At the DFT (PBE) level, Lu2NiMnO6 (P21/c) shows a calculated density of 8.67 g/cc, an E_compound − E_competing phases of 30 meV/atom and a cohesive energy of the solid of 6.01 eV atom⁻¹. At the DFT (r2SCAN) level, BaRuH8 (P4/nnc) shows an E_form of -0.33 eV atom⁻¹. According to DFT (r2SCAN), LuTl2 (Cmmm) has a calculated density of 12.61 g/cc, an E_compound − E_competing phases of -10 meV/atom, a cohesive energy of the solid of 3.07 eV atom⁻¹ and a density of states at the Fermi level of 0.46 per eV per atom. At the DFT (PBEsol) level, EuBi2O4Cl (P4/mmm) shows a non-f band gap (PBEsol, valence from the Hubbard-I limit) of 1.2 eV. According to PBE, unrelaxed, iron(III) fluoride (FeF3) (P6322) has an average altermagnetic spin-splitting energy at the PBE level of 0.072 eV, a largest altermagnetic band splitting calculated with PBE of 0.32 eV and a highest magnetic moment on any atomic site at the PBE level of 3.81 Bohr magnetons. According to r2SCAN+U, MgMn7O8 (P-42m) has a maximum local magnetic moment of 4.03 Bohr magnetons, a μ_0M_s of 0.28 T and an energy gain of the FM state over the most stable alternative spin configuration of -162 meV per magnetic atom. According to DFT (r2SCAN), MoP2O7 (P21) has an E_form of -2.21 eV atom⁻¹. At the DFT (r2SCAN) level, Y6Fe9Co4Sb (I4/mcm) shows a calculated density of 6.41 g/cc, an E_compound − E_competing phases of 34 meV/atom, a cohesive energy of the solid of 4.63 eV atom⁻¹ and a density of states at the Fermi level of 0.57 per eV per atom. According to DFT (r2SCAN), Cs2AgF5 (F222) has a calculated density of 4.40 g/cc, an E_compound − E_competing phases of 54 meV/atom and a cohesive energy of the solid of 3.21 eV atom⁻¹. At the DFT (PBE) level, Cs6RbSbTe (P-6) shows a calculated density of 3.12 g/cc, an E_compound − E_competing phases of 47 meV/atom and a cohesive energy of the solid of 1.60 eV atom⁻¹. According to DFT (PBE), AlCrSbO6 (P-31c) has a calculated density of 5.42 g/cc, a cohesive energy of the solid of 5.06 eV atom⁻¹ and a density of states at the Fermi level of 0.31 per eV per atom. At the DFT (r2SCAN) level, NdRh2As2 (P4/nmm) (remark: 4f moments left out) shows a net magnetization of 0.00 μB per atom. According to r2SCAN+rVV10, CaSn2I6 (R-3m) has a net magnetization of 0.00 μB per atom. At the DFT (r2SCAN) level, MnBe4Al (F-43m) shows a theoretical electronic band gap of 0.00 eV. At the DFT (r2SCAN) level, Na4Sn5Bi3 (R3m) shows a V/N of 32.9 A^3/atom. At the r2SCAN+rVV10 level, silver iodide (AgI) (P-3m1) shows a theoretical electronic band gap of 1.87 eV. In experiments on AgI (wurtzite, P63mc), the band gap is 2.8 eV (300 K).